First-principles data

Rh5PdSn3 (P63/mcm) by r²SCAN → volume 16.0 A^3/atom
Cs₂RbAlH₆ (Fm3̄m) by r2SCAN shifted to the HSE06 gap → lowest photon energy with direct absorption coefficient α_dir ≥ 10 μm⁻¹ 5.06 eV, direct optical absorption coefficient α at λ = 589 nm 0.00 per μm, maximum theoretical PV efficiency for a 0.5-micrometer-thick absorber (direct absorption only) 0.0 %
SrPd₁₂B₆ (R3̄m) by r²SCAN → ħω_p (intraband, unscreened) 3.46 eV, plasmonic figure of merit −ε′/ε″ at 633 nm 0.19, solar absorptance of an opaque sample 41 %, visible light transmittance of a 10 nm film 28 %, width of the hyperbolic frequency range 0.00 eV, avg. Im ε_inter for λ from 800 to 2500 nm 38
YMnInTe₃ (Pnma) by r2SCAN+rVV10 → principal EFG component Vzz at the In site -1.58 ×10²¹ V/m², ηQ(In) 0.17, abs(CQ) for In 29.6 MHz, position of the highest-frequency peak in the indium NQR spectrum 4.92 MHz